First-principles data

Calculations on Pb2ZrTiO6 (Pmm2) (-1% biaxial strain in the (001) plane) with MACE-MPA-0 (machine-learned potential) (remark: doubtful: it relaxed to a cell whose proportions differ from the given one's by over 8%) yield an E(ε) − E(0) of 0.462 meV atom⁻¹ and a mean biaxial stress (tension positive) of -0.490 GPa.
With DFT-PBE, we obtain for TeO2 (P43212) (+1.6% biaxial strain in the (001) plane, other dimensions held) an E(ε) − E(0) of 1.106 meV atom⁻¹ and a mean biaxial stress (tension positive) of 0.976 GPa.
Calculations on a two-dimensional crystal of As2S3 (+2% uniaxial strain in its plane, at right angles to a shortest lattice vector) with DFT-PBEsol yield an E(ε) − E(0) of 0.314 meV atom⁻¹ and a uniaxial stress (tension positive) of 0.115 N/m.
With PET-OMat-S+D3(BJ) (machine-learned potential), we obtain for a two-dimensional crystal of BiOI (+3% uniaxial strain along a shortest lattice vector) an E(ε) − E(0) of 5.180 meV atom⁻¹ and a uniaxial stress (tension positive) of 2.091 N/m.
With CHGNet 0.3.0 (machine-learned potential), we obtain for Zn2SeTe (R3m) (-2% uniaxial strain along [0001]) an E(ε) − E(0) of 1.180 meV atom⁻¹ and a uniaxial tensile stress (negative in compression) of -0.711 GPa.
Calculations on Li2F (P-3m1) (+0.8% uniaxial strain along [11-20]) with DFT-PBE yield an E(ε) − E(0) of 0.162 meV atom⁻¹ and a uniaxial tensile stress (negative in compression) of 0.514 GPa.
Calculations on PtCu5 (Cmmm) (+2% uniaxial strain along [001], other dimensions held) with PET-OMAD-S (machine-learned potential) yield an E(ε) − E(0) of 3.112 meV atom⁻¹ and a uniaxial tensile stress (negative in compression) of 4.105 GPa.
With MACE-MPA-0 (machine-learned potential), we obtain for HfWO5 (C2) (+1.2% biaxial strain in the (100) plane) an E(ε) − E(0) of 2.689 meV atom⁻¹ and a mean biaxial stress (tension positive) of 2.772 GPa.
With TPSS, we obtain for HgZnSe2 (P3m1) (-0.8% biaxial strain in the (10-10) plane) an E(ε) − E(0) of 1.383 meV atom⁻¹ and a mean biaxial stress (tension positive) of -0.603 GPa.
Calculations on Ti2PdNiSi4 (Pm) (+3.6% uniaxial strain along [001], other dimensions held) with PET-OMat-S (machine-learned potential) yield an E(ε) − E(0) of 8.738 meV atom⁻¹ and a uniaxial tensile stress (negative in compression) of 5.149 GPa.
Calculations on HfZrTiN3 (P3m1) (-0.75% biaxial strain in the (0001) plane) with PET-OMat-S (machine-learned potential) yield an E(ε) − E(0) of 1.668 meV atom⁻¹ and a mean biaxial stress (tension positive) of -3.190 GPa.
With MACE-MPA-0 (machine-learned potential), we obtain for GeS (R3m) (-4.5% biaxial strain in the (0001) plane) (remark: doubtful: it relaxed to a cell whose proportions differ from the given one's by over 8%) an E(ε) − E(0) of 13.90 meV atom⁻¹ and a mean biaxial stress (tension positive) of -1.789 GPa.
Calculations on GeSiO4 (Cmmm) (+2% biaxial strain in the (001) plane) with PET-OMat-S (machine-learned potential) yield an E(ε) − E(0) of 7.643 meV atom⁻¹ and a mean biaxial stress (tension positive) of 6.531 GPa.
Calculations on Cd3Hg2Te5 (R3m) (+2% biaxial strain in the (100) plane) with MACE-MPA-0 (machine-learned potential) yield an E(ε) − E(0) of 5.644 meV atom⁻¹ and a mean biaxial stress (tension positive) of 1.220 GPa.
Calculations on Nb2Cr2CN (P4mm) (-3% uniaxial strain along [100]) with PET-OMat-S (machine-learned potential) yield an E(ε) − E(0) of 10.16 meV atom⁻¹ and a uniaxial tensile stress (negative in compression) of -9.830 GPa.
Calculations on MgNb3 (Pm-3n) (+2% biaxial strain in the (001) plane, other dimensions held) with PET-OMat-S (machine-learned potential) yield an E(ε) − E(0) of 11.37 meV atom⁻¹ and a mean biaxial stress (tension positive) of 4.569 GPa.
With SevenNet-l3i5 (machine-learned potential), we obtain for Mg3SSe2 (P3m1) (-1.5% uniaxial strain along [11-20], other dimensions held) an E(ε) − E(0) of 1.373 meV atom⁻¹ and a uniaxial tensile stress (negative in compression) of -1.143 GPa.
Calculations on tetragonal BaTiO3 (P4mm) (+0.5% uniaxial strain along [001]) with vdW-DF-cx yield an E(ε) − E(0) of 0.115 meV atom⁻¹ and a uniaxial tensile stress (negative in compression) of 0.547 GPa.
With DFT-PBEsol, we obtain for Ge3Si3N8 (P-6) (-1.6% biaxial strain in the (0001) plane) an E(ε) − E(0) of 8.734 meV atom⁻¹ and a mean biaxial stress (tension positive) of -7.597 GPa.
Calculations on Ca2PI (R-3m) (-1.2% uniaxial strain along [11-20]) with CHGNet 0.3.0 (machine-learned potential) yield an E(ε) − E(0) of 0.469 meV atom⁻¹ and a uniaxial tensile stress (negative in compression) of -0.398 GPa.
Calculations on Fe4CoPdNi2 (Amm2) (+4.5% biaxial strain in the (001) plane, other dimensions held) with PET-OMat-S (machine-learned potential) yield an E(ε) − E(0) of 46.46 meV atom⁻¹ and a mean biaxial stress (tension positive) of 12.95 GPa.
With MACE-MPA-0+D3(BJ) (machine-learned potential), we obtain for Ba2SrTi3O9 (Pm) (+1.2% biaxial strain in the (001) plane) an E(ε) − E(0) of 2.219 meV atom⁻¹ and a mean biaxial stress (tension positive) of 2.139 GPa.
Calculations on La4O4SSe (P2/m) (+2.4% biaxial strain in the (001) plane) with SevenNet-0 (machine-learned potential) yield an E(ε) − E(0) of 10.05 meV atom⁻¹ and a mean biaxial stress (tension positive) of 3.186 GPa.
Calculations on AlN (Fm-3m) (+1.6% biaxial strain in the (111) plane) with DFT-r2SCAN yield an E(ε) − E(0) of 9.568 meV atom⁻¹ and a mean biaxial stress (tension positive) of 11.57 GPa.
With MACE-MPA-0 (machine-learned potential), we obtain for rock-salt ScSe (Fm-3m) (+0.8% uniaxial strain along [111]) an E(ε) − E(0) of 0.226 meV atom⁻¹ and a uniaxial tensile stress (negative in compression) of 0.448 GPa.
With PET-MAD-S 1.6 (machine-learned potential), we obtain for Sr2MgWO6 (Fm-3m) (+3.6% biaxial strain in the (001) plane) an E(ε) − E(0) of 25.36 meV atom⁻¹ and a mean biaxial stress (tension positive) of 8.523 GPa.
Calculations on Ag2In2SeTe3 (C2) (+2.4% biaxial strain in the (001) plane) with DFT-PBEsol yield an E(ε) − E(0) of 5.605 meV atom⁻¹ and a mean biaxial stress (tension positive) of 1.236 GPa.
Calculations on Mn2GeMoO7 (Cm) (-3% biaxial strain in the (001) plane, other dimensions held) with DFT-PBEsol (remark: doubtful) yield an E(ε) − E(0) of 21.10 meV atom⁻¹.
Calculations on Pb2TeSeO6 (Pm) (-3% uniaxial strain along [010], other dimensions held) with DFT-PBEsol yield an E(ε) − E(0) of 4.883 meV atom⁻¹ and a uniaxial tensile stress (negative in compression) of -3.009 GPa.
Calculations on K2SeBr6 (Fm-3m) (+1% uniaxial strain along [110], other dimensions held) with DFT-PBE yield an E(ε) − E(0) of 0.132 meV atom⁻¹ and a uniaxial tensile stress (negative in compression) of 0.175 GPa.
With PBE+D3, we obtain for AlOCl (Pmmn) (+2% uniaxial strain along [100]) an E(ε) − E(0) of 3.120 meV atom⁻¹ and a uniaxial tensile stress (negative in compression) of 3.253 GPa.
Calculations on InAl2As3 (P3m1) (-3% biaxial strain in the (0001) plane) with GFN1-xTB (tight binding) yield an E(ε) − E(0) of 13.79 meV atom⁻¹ and a mean biaxial stress (tension positive) of -3.292 GPa.